First-principles data

Crystal  Symmetry  Method  Result
Ti2BC  Pmma  r²SCAN  density 4.64 g/cc; energy above the convex hull of competing phases 49 meV/atom; cohesive energy (E_coh) 6.73 eV/atom; total density of states (TDOS) at E_F 0.37 per eV per atom
HfZr₂Ni₂  C2/m  r²SCAN  density 8.90 g/cc; energy above the convex hull of competing phases 28 meV/atom; cohesive energy (E_coh) 5.76 eV/atom; total density of states (TDOS) at E_F 0.77 per eV per atom
In15BAs16  I-43m  HSEsol  density 5.75 g/cc; energy above the convex hull of competing phases 44 meV/atom
K₂MgZnAs₂  Ibam  r2SCAN+rVV10  density 3.52 g/cc; energy above the convex hull of competing phases 17 meV/atom; cohesive energy (E_coh) 2.62 eV/atom